Calculated properties

When the La3ScO6 (21-34) surface in R-3 is calculated with r2SCAN, the VBM depth below vacuum is 4.3 eV.